Simulation summary

Formula	System	Method	Remark	Transition level above valence band of amorphous InGaZnO4 (-1/-2) [eV]
O_i near the a-SiO2/a-InGaZnO4 interface	a-InGaZnO4, 4.7 Å from interface 1, neighbours 1 Ga + 1 In + 1 O at q = +2, 2 Ga + 2 In at q = -2	r²SCAN	one site in one model; a metastable level in HSE06; the glass itself may hold the carrier; includes a wider rearrangement of the stack; not converged with the cell's size; the same calculation in HSE06 missed its lab check	0.55